DFT results

[r²SCAN shifted to the HSE06 gap] K₂(PF₆)Br in C2/m, #12: onset of direct absorption at 1 per μm = 5.97 eV, computed onset above band gap = 0.02 eV, onset of direct absorption at 10 per μm = 6.45 eV, direct absorption at 589 nm = 0.00 per μm, efficiency of an ideal solar cell 0.5 μm thick by direct absorption = 0.0 %
[r²SCAN] Sc₂MoC₃ in Pbam, #55: states at the Fermi level per eV per atom of its element (Sc 3d) = 0.43, states at the Fermi level per eV per atom of its element (Mo 4d) = 0.75, states at the Fermi level per eV per atom of its element (C 2p) = 0.14